Simulation summary

HfAl (Cmcm, no. 63), random vacancies on the Al sublattice, Al-site fraction 12%, overall site fraction 6.2/100 / LDA on PBEsol geometries / density of states at the Fermi level 0.73 states/(eV atom)
O2/MoSi2(110) (tetragonal phase, Mo/Si-terminated) / detailed balance with unit sticking on rev-vdW-DF2 (remark: this method missed its lab check on binding energies; some starts fell apart, so it may be short-lived) / log10 of the desorption rate constant in s⁻¹ (200 °C) -12.6 / log10 of the desorption rate constant in s⁻¹ (300 °C) -7.5 / log10 of the desorption rate constant in s⁻¹ (400 °C) -4.0
4H-SiC (P63mc), B on Si's site next to interstitial C, 4H polytype, charge 0, Cs symmetry, local vibrational mode: the highest of 5, shared by the defect's B and C / DFT (r2SCAN) / harmonic wavenumber 1390 cm-1 / harmonic wavenumber (¹³C in place of ¹²C at the defect's C) 1362 cm-1 / harmonic wavenumber (¹⁰B in place of ¹¹B at the defect's B) 1422 cm-1
originally bare rutile-type TiO2(110) slab with 0.9 O nm⁻² removed and 2 Br added in place of each, surface unit cell of 1.15 nm² / r2SCAN+rVV10 (remark: a rebuilt layer, which a real surface needn't reach; sensitive to the slab's thickness) / number of broken back bonds in the cell 1